Simulation summary

Formula & Symmetry & Case & Method & Remark & Result \\
\hline
H-terminated Si(100)-(2×1) (one H per dimer atom) & - & band of the umbrella of CH3 bonded to C (2 modes per cell) at the reacting site after the step Si-H* + Hf(MeCp)2Me(OMe) → Si-Hf(MeCp)2(OMe)* + CH4, 1.2 nm² cell & PBEsol & not checked against measurements; the product may have lower forms & IR intensity per cell with the field normal to the surface 2.0 km/mol \\
InGaZnO4 (R3m) with Y on 6.25% of the Zn sites (7.7×10²⁰ cm⁻³) & - & crystal with Ga and Zn in separate layers, periodic array of neutral dopants, at the undoped r2SCAN lattice, no spin-orbit coupling & r²SCAN & not checked against measurements & change in VBM energy due to doping, with the host atom cores as reference -0.079 eV; band-unfolding weight of the VBM state 86 %; Y-projected weight of the valence-band edge 0.3 %; dopant-induced CB edge shift (host-core reference) 0.005 eV; CBM spectral weight 98 %; fraction of the conduction band edge state on yttrium 0.7 % \\
In dangling bond (backed by two As and two O) with added H near the interface of Al2O3 on In-terminated InAs(001) & - & 1.0 Å into the InAs from interface 1, the upper cation-terminated (001) face of InAs against Al2O3 & HSE06 & one site in one model & net spin magnetic moment in charge state 0 0.00 Bohr magnetons \\
bare iridium (111) substrate & - & band of the antisymmetric Mo-Cl stretch of Cl bonded to Ir and Mo (one mode per cell) at the reacting site after the step MoOCl4 → MoOCl3* + Cl*, 1.0 nm² cell & rev-vdW-DF2 & the product may have lower forms & mean bond length ⟨r⟩ of the stretching bonds 2.395 Å \\
wurtzite AlN & - & Ni atom occupying an Al lattice site (NiAl), charge -2, spin 1/2, about Cs symmetry, nucleus: Al with 4 N at 1.83 to 1.91 Å, 3.1 Å from the atom with the most spin, mean of 2 alike & PBEsol on HSE06 geometries & - & ²⁷Al CQ -5.11 MHz; net unpaired spin inside the atomic Voronoi polyhedron 0.005 electrons \\
adsorbate-free Re(0001) surface & - & ordered monolayer of the carboxylic acid C7H6O2 (R-COOH → RCOO* + ½ H2, R = phenyl) & rev-vdW-DF2 & not checked against measurements; a small difference, which magnifies errors; at one density or more, a ring has leant over, and binds through its carbons & differential reaction energy per molecule from 3.81 to 4.36 molecules/nm² (negative = favorable) -0.7 eV; differential reaction energy per molecule from 4.36 to 5.08 molecules/nm² (negative = favorable) -2.1 eV \\
Al & Fm-3m & I interstitial defect (I_i), I takes a site of Al and pushes that atom out, under 1 bar of I2, if no compound forms & r²SCAN & not checked against measurements; the small cell strains the interstitial, raising its energy & log₁₀ ceq (dissolved I atoms per host atom, T = 100 °C) -92.3; log₁₀ ceq (dissolved I atoms per host atom, T = 400 °C) -52.6; log₁₀ ceq (dissolved I atoms per host atom, T = 800 °C) -34.2 \\
the reaction HCOOH* → COOH* + H* on Mo(321) precovered with 10.8 F per nm² & - & 1.11 nm² cell & optB88-vdW//rev-vdW-DF2 & the same calculation in rev-vdW-DF2 missed its lab check on clean surfaces' barriers; any barrier to entering the layer is left out & transition-state energy referenced to the vapour-phase reactant 0.05 eV \\
sphalerite (ZnS) & - & Sn atom occupying a Zn lattice site (SnZn), charge +2, atom: Zn with 4 S at 2.30 to 2.44 Å, 3.9 Å from the defect & PBEsol ΔSCF on r²SCAN geometries & such values missed their lab check, which had only other elements & Zn 2p binding energy shift with respect to the pristine bulk 0.81 eV \\
diamond (C) & - & complex of a H interstitial defect and substitutional Sn (H_i–Sn_C), charge +1, nearly C3v symmetry, local vibrational mode: the 2nd highest of 2, a bend or wag of H across its bond to C, 2-fold degenerate & r²SCAN & - & fractional contribution of a nearby carbon atom to the kinetic energy of the mode (5th highest of 5 such contributions) 0.04 \\
Nb & Im-3m & F_i diffusion & PBEsol + harmonic transition-state theory on rescaled r²SCAN geometries and vibrations & not checked against measurements & log₁₀ D (D in m²/s) at 100 °C -14.3; log₁₀ D (D in m²/s) at 400 °C -11.2; log₁₀ D (D in m²/s) at 800 °C -9.7; apparent activation energy of the diffusion coefficient at 400 °C 0.53 eV; log₁₀ of the diffusivity prefactor in m²/s at 400 °C -7.2 \\
amorphous InGaO_x (In/Ga = 2/1) & - & 13 O atoms (those within 4 Å of the defect) at an O vacancy holding one H (charge +1; as H on metal; the missing O was bonded to 1 In and 2 Ga; nearest metals Ga at 1.8 Å, Ga at 2.0 Å, In at 2.6 Å, In at 3.3 Å and In at 3.3 Å) & r²SCAN & not checked against measurements; a learned potential made the glass; without the cell's charged background, about 0.2 eV higher per unit of positive charge & average initial-state O 1s BE shift vs. the same atoms in the defect-free cell 0.11 eV \\
hydroxylated (-111) surface of monoclinic ZrO2 with 4.5 bridging OH groups per nm² & - & surface Zr atom (bonded to 7 O, and to F of the adsorbate; 1.6 Å below the adsorbate-free surface's top heavy atom) beside intact adsorbed WF6, coverage 0.75 per nm² & r²SCAN ΔSCF on r²SCAN+rVV10 geometries & its lab check passed, but had no case like this; its calibration, in a metal, may not carry over; a bond of the surface opens; less sure for a transition metal in a compound & EB(Zr 3d5/2) (adsorbate-free surface E_vac = 0, calibrated to one experimental line) 186.57 eV \\
fluorinated β-Ga2O3(010) with 11.6 F/nm² & - & ligand transfer F* + CH3COCl → Cl* + CH3COF, which hands Cl to a top Ga atom (originally bonded to 3 F and 2 O), 1.37 nm² cell & r²SCAN+rVV10 & the saddle covers only part of the step; the surface is metastable, as it has a lower form & ΔE_ZPE for the barrier measured from the adsorbed state -0.04 eV; change in zero-point energy from the separated reactants to the transition state 0.01 eV \\
reaction Rh(MeCp)* + O* → Rh* + cyclo[C(CH3)(O)CHCHCHCH]* on Rh(100) & - & - & optB88-vdW//rev-vdW-DF2 & the same calculation in rev-vdW-DF2 missed its lab check; a ligand is bound by another atom than usual; an adsorbate's ring lies on the surface, and has nearly left its metal; the saddle is only one stage's, and another may be higher; DFT didn't follow the whole path & transition-state energy relative to the separately adsorbed reactants 1.71 eV \\
amorphous GaZnO_x (Ga/Zn = 1/5) & - & O atom (bonded to 1 Ga and 3 Zn; 3.41 Å from the defect) at an O vacancy (charge 0; the missing O was bonded to 1 Ga and 3 Zn; nearest metals Ga at 1.5 Å, Zn at 1.6 Å, Zn at 2.7 Å, Zn at 2.8 Å and Zn at 3.1 Å) & r²SCAN & such values missed their lab check; a learned potential made the glass & ¹⁷O quadrupolar coupling constant C_Q 1.71 MHz; η (EFG) 0.34 \\
HfSiO4 & I41/amd & Ti on Hf's site next to a vacancy of Hf, charge 0, atom: O with 1 O at 1.49 Å and 1 Si at 1.70 Å, 1.9 Å from the defect & r²SCAN ΔSCF & such values missed their lab check; less sure, as charge may have moved towards the hole & O 1s binding energy shift with respect to the pristine bulk 1.77 eV; final-state relaxation contribution to the O 1s BE shift from the perfect-lattice value -0.17 eV \\
α-Al2O3 & R-3c & C on Al's site, net spin 1 μB at charge -2 and 2 μB at charge -3 & DD-r²SCAN & one charge is never the lowest (negative U); the spin is unsure & (2−/3−) triple acceptor level above the valence band 6.91 eV; (2−/3−) triple acceptor level below the conduction band 3.24 eV \\
F_i defect in amorphous In-Ga-Zn oxide, cation ratio In:Ga:Zn = 1:2:1 & - & - & DD-PBE0 & a learned potential made the glass; not checked against measurements; a lower hop is often missed; one hop doesn't show how mobile it is & std. dev. over sites of the minimum single-hop F migration energy, charge state -1 0.35 eV \\
N vacancy near the Si3N4/polar-GaN interfaces & - & 6.0 Å into the GaN from interface 2, the N face, (000-1), of GaN against Si3N4, at a site bonded to 4 Ga & HSE06 & one site in one model & nearest Ga–Ga spacing across the vacancy for q = +1 3.17 Å \\
amorphous InGaO_x (In/Ga = 1/1) & - & O atom (bonded to 2 In and 1 Ga; 3.05 Å from the defect) at interstitial H (charge +1; as a hydroxyl; nearest metals Ga at 2.3 Å, Ga at 2.5 Å, In at 2.7 Å, In at 2.8 Å and Ga at 3.3 Å) & r²SCAN & such values missed their lab check; a learned potential made the glass; includes a lasting rearrangement of the glass & ¹⁷O quadrupolar coupling constant C_Q 5.50 MHz; η (EFG) 0.41 \\
a Si dangling bond (backed by two O and one Si) near the interface of SiO2 on Si(001) (model 2) & - & 0.9 Å into the amorphous SiO2 from interface 1, total charge 0, reaction: Si-Cl + H2O → Si-OH + HCl & HSE06 & one path at one site in one model; not checked against measurements & initial-state energy relative to the isolated neutral passivated site and gas-phase H2O -0.03 eV; energy at the top of the reaction barrier, taking the isolated uncharged passivated site plus H2O in vacuum as zero 1.43 eV; FS energy vs. lone neutral passivated center and H2O(g) -0.24 eV \\
polar orthorhombic HfO2 & Pca21 & complex of a Zr atom occupying a Hf lattice site and a C atom occupying an O lattice site (ZrHf–CO), charge -1, spin 1/2, on the O site with 4 Hf at a mean 2.18 Å, about C1 symmetry, nucleus: Zr with 6 O at 2.05 to 2.29 Å and 1 C at 2.19 Å, part of the defect, 2.19 Å from the atom with the most spin & PBEsol on HSE06 geometries & this charge is never the stable one; the electron may be partly the host's own & quadrupole interaction constant eQV_zz/h for zirconium-91 -20.4 MHz; net unpaired spin inside the atomic Voronoi polyhedron 0.071 electrons \\
wurtzite GaN & P63mc & Mn on Ga's site next to interstitial Li, charge +1, spin 2, about C1 symmetry, nucleus: Ga with 4 N at 1.89 to 2.01 Å and 1 Li at 2.33 Å, 3.4 Å from the atom with the most spin & DD-PBE0 on HSE06 geometries & the isotropic part lacks core polarization & Fermi contact term for ⁶⁹Ga 18.5 MHz; ⁶⁹Ga anisotropic hyperfine parameter b (A∥ = a + 2b) 1.02 MHz \\
F_O in a stack of (001)-oriented m-HfO2 between (001)-oriented Ti3AlC electrodes & - & 5.4 Å from the electrode's outer plane at interface 1, in the monoclinic HfO2, at a site bonded to 3 Hf, 7.5×10¹³ per cm² & r²SCAN & one site in one model; the charge is unsure & charge state adopted at the electrode's Fermi energy 1 e \\
amorphous phase of Sc2O3 & - & reaction Sc-O + HF → Sc-F + H-O of one molecule with one Sc-O bond, at one 2.06 Å bond picked for a low transition state, with the attacked Sc bonded to 6 O, and the leaving O to 4 Sc at angles of 98°, 103° and 145° to the bond & r²SCAN+rVV10 & a learned potential made the glass; other bonds change too; the molecule falls apart with no barrier; the attacked bond doesn't fully break & zero-point vibrational energy correction to the reaction energy (isolated molecule and bare glass as reactants) 0.09 eV \\
Si–Si bond oxidation in SiH2(SiH3)-SiH3 (Si cluster model) by aqueous HO2⁻ & - & 2 further explicit waters, etchant at 1 mol/L, multistep oxidation & DLPNO-CCSD(T)/CBS//B3LYP-D4 plus ωB97M-V/SMD solvation & this method missed its lab check & overall free-energy barrier ΔG‡ (25 °C, largest climb from the reactants or any earlier minimum) 49.3 kJ/mol; log10 of the per-bond transition state theory rate in s⁻¹ at 25 °C in 1 M etchant 4.2 \\
a 6-atom Ag cluster on α-cristobalite SiO2(101) with 2.4 OSiMe3 and 2.4 OH per nm² & - & unreacted with the surface & HSE06+D3(BJ)//r²SCAN+rVV10 & the same calculation in r2SCAN+rVV10 missed its lab check; may include a change of the surface itself; an atom lies within the surface; a lower flat form between the capping groups may have been missed; the flat form isn't level & energy difference between heaped or upright and flat-lying structures (former minus latter) -0.57 eV \\
4H-SiC & P63mc & Al on Si's site next to O on C's site, 4H polytype, charge 0, spin 1/2, on the hexagonal site of C and the quasi-cubic site of Si, about C1 symmetry, nucleus: Si with 4 C at 1.87 to 1.89 Å, 2.9 Å from the atom with the most spin, the 2nd highest in isotropic coupling's size of 3 such & PBEsol on HSE06 geometries & the isotropic part lacks core polarization & Si-29 contact hyperfine constant -26.0 MHz; axial spin-dipolar term b of the ²⁹Si A-tensor (A∥ = a_iso + 2b) -1.57 MHz \\
an O vacancy near the interface of amorphous Y2O3 on amorphous SiO2 & - & 1.3 Å into the amorphous Y2O3 from interface 1, total charge 0, reaction: among the atoms of the O vacancy + H2, a step that breaks Y-O, Y-H, Y-O and Y-H and forms Y-H, Y-O, Y-H and Y-H & r²SCAN + transition-state theory with a kT/h prefactor & one path at one site in one model; a more direct path may be much lower; an end point may not be fully relaxed; more than one step, with one saddle converged; the path dips below its end; not checked against measurements & zero-point-corrected log10 of the reverse reaction rate in s⁻¹ at 125 °C -2.8; zero-point-corrected log10 of the reverse reaction rate in s⁻¹ at 400 °C 3.9 \\
diamond-cubic Ge & Fd-3m & complex of substitutional Si and substitutional N (SiGe–NGe), at the measured lattice, charge 0, spin 1/2, about Cs symmetry, nucleus: Ge with 4 Ge at 2.44 to 2.45 Å, 2.44 Å from the atom with the most spin & PBEsol on HSE06 geometries & the isotropic part lacks core polarization & a_iso(⁷³Ge) -4.11 MHz; ⁷³Ge axial hyperfine parameter b (defined by A∥ = a + 2b) -1.27 MHz \\
Au & Fm-3m & vacancy-mediated Be diffusion, on Au's site, paired with a vacancy of Au & r²SCAN & not checked against measurements & 3D migration barrier 0.16 eV; maximum saddle-point energy of the dopant-moving jumps, with the lowest dopant–vacancy pair as zero 0.16 eV; solute–vacancy binding energy (positive = attractive) 0.14 eV \\